DFT results

Task: estimate the DFT (LDA) result for a two-dimensional crystal of WSTe (remark: doubtful).
Answer: ionization potential 6.0 eV

Q: What does hybrid DFT (HSE06) give for the (010) TiPtSi2 surface (space group Pmn21, #31) (5.6 Å film)?
A: The computed band gap is 0.0 eV.

Q: What does BEEF-vdW give for a Bi_Sn center in stannite Ag2CdSnS4 (1 in 4)?
A: The computed widest gap near the Fermi level is 0.393 eV and the computed gap between filled and empty levels is 0.000 eV.

Q: What does DFT (r2SCAN) give for GeSi2 (space group Pmna, #53)?
A: The volume is 21 Å³ per atom.